rutile TiO2 with 4 interstitial H and 1 Ti vacancy in 16 formula units, lowest arrangement found, stress-free, space group Cm, the ideal rutile cell's axes a ≤ b, single domain at 0 K and fixed strain by PBEsol (remark: the same calculation in r2SCAN+rVV10 missed its lab check; functionals disagree on whether it's polar; seems to include a switch that may be irreversible; the cell is polar, so this may be a frozen ferroelectric's response; undoped rutile TiO2 comes out much too soft) → effective dielectric constant along the c axis over a ±1 MV/cm field range 274, electric polarisation induced by a 1 MV/cm field in the less polarisable sense of the c axis 20.92 μC/cm2, energy storage density at 1 MV/cm in the stiffer direction along the c axis 8.06 J/cm³, induced polarization P_ind at E = 1 MV/cm (along c, softer polarity) 27.42 μC/cm2, ESD at 1 MV/cm (along c, softer polarity) 8.16 J/cm³